| formula | case | theory | distance from Sn to Al (the 4 nearest Al) [Å] | stretching force constant between Sn and Al (the 4 nearest Al) [eV/Å²] |
|---|---|---|---|---|
| aluminum arsenide (AlAs) | Sn incorporated on the As sublattice, charge -1 | PBEsol | 2.55 | 7.3 |